Simulation summary

When the Ti interstitial (Ti_i) in zinc-blende BP [F-43m] is calculated with r²SCAN (remark: the spin is unsure; a lower state may be missing), the unpaired-spin count for q = +2 is 2, the unpaired-spin count for q = -1 is 1, the Ti site-projected magnetic moment inside the PAW augmentation sphere, defect charge +2 is 0.89 Bohr magnetons and the Ti site-projected magnetic moment inside the PAW augmentation sphere, defect charge -1 is 0.36 Bohr magnetons.
When the Ag interstitial (Ag_i) in B-Ta2O5 [C2/c] is calculated with r²SCAN (remark: a lower state may be missing; the spin is unsure), the unpaired-spin count for q = +5 is 0.0, the unpaired-spin count for q = +4 is 1, the unpaired-spin count for q = +2 is 1, the unpaired-spin count for q = +1 is 0.0, the Ag site-projected magnetic moment inside the PAW augmentation sphere, defect charge +4 is 0.26 Bohr magnetons and the Ag site-projected magnetic moment inside the PAW augmentation sphere, defect charge +2 is 0.43 Bohr magnetons.
When the Mo interstitial (Mo_i) in ZrO2 [P4_2/nmc] is calculated with r²SCAN (remark: the spin is unsure; a lower state may be missing), the unpaired-spin count for q = +6 is 0.0, the unpaired-spin count for q = +5 is 1, the unpaired-spin count for q = +3 is 1 and the unpaired-spin count for q = +2 is 0.0.
When substitutional Ta on the Ga site (Ta_Ga) in β-Ga2O3 (at the 4i position with 6 O nearest neighbours at 2.00 Å on average) is calculated with r²SCAN (remark: a lower state may be missing; the spin is unsure), the unpaired-spin count for q = +2 is 0.0 and the unpaired-spin count for q = +1 is 1.